First-principles data

BiY₄Te₇ [P4̄m2], (112) slab by r²SCAN+rVV10 => electron work function 4.30 eV
SnLa₃O [Pm3̄m] by r²SCAN+rVV10 => magnetic moment 0.00 Bohr magnetons per atom
CaGa4O7 [C2/c] by perturbation theory (r²SCAN) => high-frequency dielectric constant ε∞ used in the AMSET calculation 3.1
RhCaSr₂ [Pnma] by r²SCAN+rVV10 => modulus of rigidity (G) 14 GPa, Young's modulus E 36 GPa
Cu2GaBS4 [I-4], temperature: 300, mass of: B, mass: 69.7 by Boltzmann equation in the hybrid HSE06, with B's mass set to 69.7 => proportion of lattice thermal conductivity due to interband phonon tunnelling at 300 K (Boltzmann transport, HSE06, modified mass for one element) 2.36 %, relative contribution of four-phonon processes to the scattering of heat-carrying modes at 300 K, from the HSE06 Boltzmann transport equation with the atomic mass of one element modified 8.8 %, Λ50% of κL accumulation (300 K, BTE, HSE06, one element's mass changed) 102.8 nm, κL along a at 300 K (HSE06 BTE, one element's mass changed) 5.94 W/mK, HSE06 phonon thermal conductivity in the b direction at 300 K from Boltzmann transport theory with one element's mass artificially altered 5.94 W/mK, κ_lat,c (300 K, BTE, HSE06, mass substitution on one element) 6.57 W/mK
ThSrBa₂Te₇ [Imm2] by r²SCAN+rVV10 => average volume per atom 37.4 Å^3/atom
CdZn2S3 [Cc] by r²SCANh => E_f -0.95 eV per atom
Sr3PtZn3 [C2/m] by DFT-r2SCAN => hyperbolic window width ΔE 0.00 eV, CIELAB chroma 2, CIELAB lightness 78.3, CIE a* 1, color coordinate b* 2, smallest eigenvalue of the plasma frequency tensor 2.29 eV